DFT results

Formula & Theory & Remark & Result \\
\hline
single tungsten adatom on the (111) surface of TiN with a full monolayer of oxygen where the next nitrogen layer would be & r2SCAN+rVV10 & an idealized termination & closest O separation at the diffusion saddle point (lowest-barrier hop) 1.80 Å; adatom z coordinate at the saddle point of the easiest hop, with the clean surface's topmost atom at z = 0 1.03 Å; Bader charge at the saddle point of the lowest-barrier hop 1.07 e; size of the adatom's Hirshfeld spin moment at the activated state of the easiest hop 0.87 μ_B \\
lone Au adatom on otherwise adsorbate-free α-Al$_2$O$_3$(0001) & r2SCAN+rVV10 & - & minimum adatom–O distance in the ground-state adsorption geometry 2.29 Å; elevation above the unadsorbed surface's outermost atom at the energetically lowest site 2.10 Å; net atomic charge from Bader analysis at the most stable site -0.19 e; absolute value of the Hirshfeld-projected spin moment on the adatom, most stable site 0.70 μ_B \\